DFT results

At the ωB97X-D3(BJ) level, the transition state of the gas-phase silylation HfI4 + SiH2Cl2 → Hf(SiHCl2)I3 + HI (singlet path) shows a H-I distance (forming bond) of 1.67 Å and a H-I Mayer bond order (forming bond) of 0.77.